Simulation summary

Q: What does SCAN give for Ba3Ga2O6 [I4/mmm] (at 5 gigapascals)?
A: The hole conductivity effective mass (directional harmonic mean) is 1.186 m₀.

Task: estimate the optB88-vdW result for InN8ScY6 [P2/m].
Answer: theoretical direct band gap 0.509 eV